Calculated properties

Ni3Sn2Bi [Cmcm]
functional: BEEF-vdW
density of states within about 0.4 eV of the Fermi level: 0.564 states/eV per atom

SrLa2Al2Ge4 [P-1], C2/m site ordering
functional: DFT-PBEsol
density of states within about 0.4 eV of the Fermi level: 0.422 states/eV per atom
energy relative to the Cm order: -15.14 meV/atom

Ca2LuCo7P3 [I-4m2]
functional: DFT-r2SCAN
remark: doubtful: the cell isn't fully relaxed
density of states within about 0.4 eV of the Fermi level: 0.687 states/eV per atom
spin polarisation near the Fermi level: -24.92 %
largest spin moment on one atom: 1.780 μB

HfSnSe2Te2 [P3m1]
functional: mBEEF
density of states within about 0.4 eV of the Fermi level: 0.205 states/eV per atom

Y6Ru4ZnCd [P4/mmm], P = 2 GPa
functional: DFT-r2SCAN
density of states within about 0.4 eV of the Fermi level: 0.591 states/eV per atom

TaNb2Co2Al7 [Cm]
functional: WC
remark: doubtful: the average over energy may be far from the value at the Fermi level itself, and can even change the other way
density of states within about 0.4 eV of the Fermi level: 0.662 states/eV per atom

Y5Ti3N8 [R-3m], C2/m configuration, 50% heteroatomic pairs
functional: HSE03
density of states within about 0.4 eV of the Fermi level: 0.238 states/eV per atom

V8Ga4BC3 [R3m], +1.6% (0001) biaxial strain
functional: DFT-r2SCAN
density of states within about 0.4 eV of the Fermi level: 0.549 states/eV per atom
energy relative to the unstrained cell: 6.478 meV/atom
mean in-plane stress, positive in tension: 5.141 GPa

TaTi3Si4C8 [R3m], P = 2 GPa
functional: DFT-PBEsol
density of states within about 0.4 eV of the Fermi level: 0.177 states/eV per atom

V5B6 [Cmmm], +2.4% (001) biaxial strain
functional: DFT-PBEsol
density of states within about 0.4 eV of the Fermi level: 0.393 states/eV per atom
energy relative to the unstrained cell: 19.39 meV/atom
mean in-plane stress, positive in tension: 14.68 GPa

La8Sb3As2S3 [C2/m]
functional: HSEsol+SOC
density of states within about 0.4 eV of the Fermi level: 0.305 states/eV per atom

WPt3Se8 [C2/m]
functional: optB88-vdW
density of states within about 0.4 eV of the Fermi level: 0.380 states/eV per atom

o-Ni4B3, P = 3 GPa
functional: DFT-PBEsol
density of states within about 0.4 eV of the Fermi level: 0.339 states/eV per atom

Nb11Ta [Cmmm], at 9 GPa
functional: DFT-PBEsol
density of states within about 0.4 eV of the Fermi level: 1.327 states/eV per atom

MnCu14Ge [P4/mmm]
functional: DFT-r2SCAN
density of states within about 0.4 eV of the Fermi level: 0.314 states/eV per atom
spin polarisation near the Fermi level: -4.27 %
shear modulus (Hill average): 46.83 GPa
Young's modulus (Hill average): 127.4 GPa
elastic constant C11: 231.5 GPa
elastic constant C12: 85.38 GPa

Ti5Ni6Cu [Immm]
functional: DFT-PBEsol
density of states within about 0.4 eV of the Fermi level: 1.025 states/eV per atom

Ni4CuAgIn6 [P2/m], uniaxially strained by +2.4% along [100], zero transverse strain
functional: vdW-DF2
density of states within about 0.4 eV of the Fermi level: 0.469 states/eV per atom

UBi2 [Pnma]
functional: HSE12s
density of states within about 0.4 eV of the Fermi level: 0.346 states/eV per atom
spin polarisation near the Fermi level: 45.32 %
largest spin moment on one atom: 2.075 μB
lab value: UBi2 (Cu2Sb type, P4/nmm): ordered moment 2.1 μB (for U, neutron diffraction)

Ni8As2P [C2/m], +1.6% equibiaxial strain in (001), other strain components zero
functional: DFT-r2SCAN
density of states within about 0.4 eV of the Fermi level: 0.574 states/eV per atom
energy relative to the unstrained cell: 7.414 meV/atom
mean in-plane stress, positive in tension: 6.222 GPa

HfTiCr4 [Pmma], -1.5% [100] uniaxial strain
functional: vdW-DF3-opt2
density of states within about 0.4 eV of the Fermi level: 0.728 states/eV per atom

LaCuN3 [R-3m], cell parameters taken from LaCuO3
functional: AM05
density of states within about 0.4 eV of the Fermi level: 0.698 states/eV per atom

Nb10Mo [C2/m], at 8 GPa
functional: DFT-r2SCAN
density of states within about 0.4 eV of the Fermi level: 1.201 states/eV per atom

MoO2 [Pa-3], strained +3.6% in shear between [001] and [110]
functional: r²SCAN-L
density of states within about 0.4 eV of the Fermi level: 0.265 states/eV per atom
spin polarisation near the Fermi level: 88.40 %
largest spin moment on one atom: 1.980 μB

Ti2Co8NiGa [P3m1]
functional: DFT-PBEsol
density of states within about 0.4 eV of the Fermi level: 1.336 states/eV per atom
spin polarisation near the Fermi level: -31.38 %
largest spin moment on one atom: 1.332 μB